{"compound": "Cl6 Ho1 Na3(010) surface", "space_group": "P21/c", "system": "7.2 Å thick film", "method": "GGA-PBEsol", "valence band maximum below the vacuum level [eV]": 6.38}
{"compound": "Mg1 Na6 Sn2(010) surface", "space_group": "C2/m", "system": "10.9 Å thick film", "method": "DFT-LDA", "workfunction [eV]": 3.43}
{"compound": "Au3 Ga1 Sn1(010) surface", "space_group": "P21/m", "system": "4.2 Å thick film", "method": "HSE12s+SOC", "workfunction [eV]": 4.51}
{"compound": "FeIr2Pt", "system": "(100) film, about 8 Å thick, with Ru for the outermost Fe", "method": "GGA-PBEsol", "workfunction [eV]": 5.50}
{"compound": "ordered Ga0.5Al0.5As0.5Sb0.5", "space_group": "P3m1", "system": "neutral Al vacancy (next to 3 As and 1 Sb), 36-atom supercell, referenced to the pure elements", "method": "r2SCAN+rVV10", "remark": "doubtful: it includes the strain energy of another functional's geometry", "ΔEf [eV]": 3.75}
{"compound": "Mo6 Ti1", "space_group": "Fmmm", "method": "MACE-MPA-0 (machine-learned potential)", "isotropic shear modulus μ (Hill approximation) [GPa]": 92.66, "polycrystalline Young's modulus (Hill) [GPa]": 248.9, "Poisson's ratio (Hill)": 0.343, "polycrystalline P-wave velocity [km/s]": 6.428, "transverse wave speed cT in a polycrystalline solid [km/s]": 3.143, "Debye temperature derived from elastic moduli [K]": 419.1}
{"compound": "MnPtGe", "space_group": "P-6m2", "system": "(11-20) surface, 10.6 Å film", "method": "DFT-LDA", "remark": "doubtful: it includes the strain energy of another functional's geometry", "γ_surf [J/m^2]": 1.69}
{"compound": "Ti8Ir2Ga", "space_group": "C2/m", "system": "(001) surface, 11.9 Å film", "method": "GGA-PBEsol", "calculated energy gap [eV]": 0.00}